Computed values

compound & symmetry & case & functional & result \\
\hline
Sr2CaAg6 & - & (10-10) film, about 7 Å thick ({11-20} on the underlying hexagonal axes), with Cd for the outermost Ag & PBEsol & work function φ 3.5 eV \\
Rh$_4$Ni & I4/mmm, no. 139 & - & PET-OMat-S (machine-learned potential) & enthalpy of formation 0.0 eV per atom \\